Simulation summary

Within PBE+D3(BJ), Sb6Se5Te (P3m1, no. 156) (remark: doubtful: the gap is so narrow that the bands may be crossed or inverted) is found to have a computed min. direct gap of 0.195 eV. HfO4Si (Cmmm, no. 65) was studied in WC, where its computed min. direct gap equals 1.781 eV.